{"formula": "surface of dried amorphous SiO2, with exposed Si atoms under strain and 1.4 free OH per square nanometre", "case": "S atom (in C2H5S; bonded to C, and to Si of the surface; accepting an H bond from O) of reacted EtSH (split into C2H5S (on Si) and H (on O)), at a coverage of 0.69/nm²", "xc": "r2SCAN on r2SCAN+rVV10 geometries", "remark": "one small patch, and a learned potential made the glass; the surface is metastable, as it has a lower form; other products may be lower", "initial-state Bader charge of S (no core hole) [e]": -0.75, "S Bader charge (core-hole state, incl. hole charge) [e]": -0.40, "number of electrons gained by the adsorbate on core-hole formation from Bader analysis, which overestimates the charge transfer": 0.27}